Within PBEsol, monoclinic Co5Ge4Pt3 (space group Pm) (remark: doubtful: the cell and its end members may not have kept one structure) is found to have a mixing energy relative to Co2Ge and Pt2Ge in the Pnma structure of 45.87 meV atom⁻¹.